DFT results

Calculations on Li3Ga (Fm-3m) with r2SCAN meta-GGA yield a density of 2.363 g/cm3, a mean nearest-neighbour (NN) spacing of 2.744 Å, a lattice parameter along the a axis of 6.337 Å and a Li-site bond length averaged over the 8 nearest neighbours of 2.744 Å.
With r2SCAN meta-GGA, we obtain for tetragonal Cu3Pt (#139) a density of 12.79 g/cm3, a mean nearest-neighbour (NN) spacing of 2.592 Å, a lattice parameter along the a axis of 3.731 Å, a c-axis lattice parameter of 7.197 Å and a Pt-site bond length averaged over the 12 nearest neighbours of 2.607 Å.
With HSE06 hybrid DFT, we obtain for monoclinic Zn5HgO6 (#12) a density of 8.170 g/cm3, a mean nearest-neighbour (NN) spacing of 2.084 Å, a lattice parameter along the a axis of 5.399 Å, a unit-cell parameter b of 9.304 Å, a c-axis lattice parameter of 5.377 Å and a β (conventional cell) of 110.2 deg.
With GGA-PBEsol, we obtain for trigonal ScHfN (#156) a density of 8.536 g/cm3, a mean nearest-neighbour (NN) spacing of 2.213 Å, a lattice parameter along the a axis of 3.193 Å, a c-axis lattice parameter of 5.232 Å and a Hf-site bond length averaged over the 3 nearest neighbours of 2.213 Å.
With HSE06 hybrid DFT, we obtain for rhombohedral RbSnBr3 (rubidium tin bromide) (#167) a density of 3.830 g/cm3, a mean nearest-neighbour (NN) spacing of 3.062 Å, a lattice parameter along the a axis of 8.232 Å, a c-axis lattice parameter of 19.68 Å and an average distance between Rb and its 9 nearest neighbours of 3.896 Å.
Calculations on triclinic ordered Sn0.25Si0.75O2 (#1) with GGA-PBEsol yield a density of 2.620 g/cm3, a mean nearest-neighbour (NN) spacing of 1.650 Å, a lattice parameter along the a axis of 5.063 Å, a unit-cell parameter b of 6.713 Å, a c-axis lattice parameter of 7.061 Å and an average distance between Sn and its 4 nearest neighbours of 1.930 Å.
With r2SCAN meta-GGA, we obtain for Ag3VTe4 (P-43m) a density of 5.604 g/cm3, a mean nearest-neighbour (NN) spacing of 2.654 Å, a lattice parameter along the a axis of 6.401 Å and an average distance between Ag and its 4 nearest neighbours of 2.723 Å.
With GGA-PBEsol, we obtain for tetragonal NiAu2Zn (#123) a density of 14.96 g/cm3, a mean nearest-neighbour (NN) spacing of 2.711 Å, a lattice parameter along the a axis of 3.917 Å, a c-axis lattice parameter of 3.749 Å and an Au-site bond length averaged over the 12 nearest neighbours of 2.730 Å.
With r2SCAN meta-GGA, we obtain for PdTl2Br6 (Fm-3m) (remark: doubtful: two programs disagree under PBEsol) a density of 6.036 g/cm3.
Calculations on cubic NiAlAs (#216) with r2SCAN meta-GGA yield a density of 6.020 g/cm3, a mean nearest-neighbour (NN) spacing of 2.432 Å, a lattice parameter along the a axis of 5.617 Å and an As-site bond length averaged over the 4 nearest neighbours of 2.432 Å.
With r2SCAN meta-GGA, we obtain for orthorhombic ordered Cd0.5Mg0.5S0.75Se0.25 (#38) a density of 3.750 g/cm3, a mean nearest-neighbour (NN) spacing of 2.495 Å, a lattice parameter along the a axis of 4.130 Å, a unit-cell parameter b of 8.286 Å, a c-axis lattice parameter of 11.61 Å and a Mg-site bond length averaged over the 4 nearest neighbours of 2.485 Å.
With HSE06 hybrid DFT, we obtain for orthorhombic Na2GeBr3Cl (#38) a density of 3.170 g/cm3, a mean nearest-neighbour (NN) spacing of 2.793 Å, a lattice parameter along the a axis of 4.110 Å, a unit-cell parameter b of 11.65 Å, a c-axis lattice parameter of 8.617 Å and an average distance between Br and its 4 nearest neighbours of 2.936 Å.
With r2SCAN meta-GGA, we obtain for Mg2LaYNi4Ga4 (C2/m) a density of 6.309 g/cm3, a mean nearest-neighbour (NN) spacing of 2.571 Å, a lattice parameter along the a axis of 15.54 Å, a unit-cell parameter b of 4.175 Å, a c-axis lattice parameter of 7.231 Å and a β (conventional cell) of 117.6 deg.
With r2SCAN meta-GGA, we obtain for tetragonal AlNbO4 (aluminum niobate) (#119) (initial space group Imm2) a density of 4.457 g/cm3, a mean nearest-neighbour (NN) spacing of 1.925 Å, a lattice parameter along the a axis of 3.806 Å, a c-axis lattice parameter of 9.460 Å and a minimum Al–neighbor distance d_min of 1.906 Å.
With r2SCAN meta-GGA, we obtain for tetragonal La2GaSi2 (#127) a density of 5.474 g/cm3, a mean nearest-neighbour (NN) spacing of 2.779 Å, a lattice parameter along the a axis of 7.395 Å, a c-axis lattice parameter of 4.478 Å and a La-site bond length averaged over the 15 nearest neighbours of 3.471 Å.
With r2SCAN meta-GGA, we obtain for Cd3HgSe4 (R3m) a density of 6.106 g/cm3, a mean nearest-neighbour (NN) spacing of 2.659 Å, a lattice parameter along the a axis of 4.348 Å, a c-axis lattice parameter of 42.53 Å and a Se-site bond length averaged over the 4 nearest neighbours of 2.661 Å.
In experiments on LaIr3B2 (P6/mmm), a = 5.543, c = 3.116 Å (CeCo3B2 type). With GGA-PBEsol, we obtain for LaIr3B2 (P6/mmm) a density of 14.95 g/cm3, a mean nearest-neighbour (NN) spacing of 2.372 Å, a lattice parameter along the a axis of 5.516 Å, a c-axis lattice parameter of 3.108 Å and a La-site bond length averaged over the 20 nearest neighbours of 3.166 Å.
Calculations on monoclinic BiSb3O2Se4 (#8) with r2SCAN meta-GGA yield a density of 6.344 g/cm3, a mean nearest-neighbour (NN) spacing of 2.412 Å, a lattice parameter along the a axis of 16.06 Å, a unit-cell parameter b of 3.924 Å, a c-axis lattice parameter of 7.666 Å and a β (conventional cell) of 91.98 deg.
With r2SCAN meta-GGA, we obtain for tetragonal W2NbIr (#131) a density of 16.97 g/cm3, a mean nearest-neighbour (NN) spacing of 2.586 Å, a lattice parameter along the a axis of 5.053 Å, a c-axis lattice parameter of 5.002 Å and a W-site bond length averaged over the 14 nearest neighbours of 2.925 Å.
Calculations on CoNi2Pd (R-3m) with r2SCAN meta-GGA yield a density of 9.904 g/cm3, a mean nearest-neighbour (NN) spacing of 2.479 Å, a lattice parameter along the a axis of 2.571 Å, a c-axis lattice parameter of 24.84 Å and a Pd-site bond length averaged over the 12 nearest neighbours of 2.610 Å.
Calculations on CaRh3SiGe (P-6m2) with r2SCAN meta-GGA yield a density of 7.499 g/cm3, a mean nearest-neighbour (NN) spacing of 2.559 Å, a lattice parameter along the a axis of 5.636 Å, a c-axis lattice parameter of 3.619 Å and a Si-site bond length averaged over the 6 nearest neighbours of 2.411 Å.
With r2SCAN meta-GGA, we obtain for WPt (Pmma) a density of 20.63 g/cm3, a mean nearest-neighbour (NN) spacing of 2.740 Å, a lattice parameter along the a axis of 4.487 Å, a unit-cell parameter b of 2.740 Å, a c-axis lattice parameter of 4.961 Å and a W-site bond length averaged over the 12 nearest neighbours of 2.785 Å.
With GGA-PBEsol, we obtain for tetragonal LuSbS (#139) a density of 8.181 g/cm3, a mean nearest-neighbour (NN) spacing of 2.702 Å, a lattice parameter along the a axis of 3.985 Å, a c-axis lattice parameter of 16.81 Å and a S-site bond length averaged over the 5 nearest neighbours of 2.825 Å.
Calculations on YKSe2 (P-3m1) with GGA-PBEsol yield a density of 4.152 g/cm3, a mean nearest-neighbour (NN) spacing of 2.973 Å, a lattice parameter along the a axis of 4.115 Å, a c-axis lattice parameter of 7.798 Å and a K-site bond length averaged over the 6 nearest neighbours of 3.311 Å.